Calculated properties

Heusler Co2HfSn (Fm-3m, #225) | DFT-r2SCAN | mass per unit volume 11.48 g/cm3 | energy relative to the most stable decomposition products -62 meV/atom | cohesive energy of the solid 5.16 eV/atom | DOS(E_F) 0.18 per eV per atom [measured: density = 11.56 g/cm³ (AlCu2Mn type, X-ray density)]
Ca16AuTi15O48 (P1) | r2SCANh | mass per unit volume 4.26 g/cm3 | energy relative to the most stable decomposition products 54 meV/atom
Mg45Nd12Sc (R3m, #160) | DFT-r2SCAN | mass per unit volume 3.17 g/cm3 | energy relative to the most stable decomposition products 35 meV/atom | DOS(E_F) 0.70 per eV per atom
HgPdTeY (Cmcm, #63), spin polarisation off | DFT-r2SCAN | mass per unit volume 9.33 g/cm3 | cohesive energy of the solid 3.58 eV/atom | DOS(E_F) 0.47 per eV per atom